Computed values

Within r2SCAN+rVV10, butanal adsorbed on β-Si3N4(0001) with surface group densities of 6.0 nm⁻² (OH) and 6.0 nm⁻² (NH) (1.50 nm² cell) (remark: the slab has a lower form) is found to have a shortest distance from the molecule's O to the surface's H of 1.79 Å and a Bader charge of the adsorbate of 0.05 e.

Within r2SCAN+rVV10, pivalic acid adsorbed on a-SiO2 with a surface OH coverage of 4.1 per nm² (1.45 nm² cell) (remark: one patch of a glass that a learned potential made; the slab has a lower form) is found to have a shortest distance from the molecule's O to the surface's H of 1.74 Å, a shortest distance from the molecule's H to the surface's O of 1.83 Å and a Bader charge of the adsorbate of 0.04 e.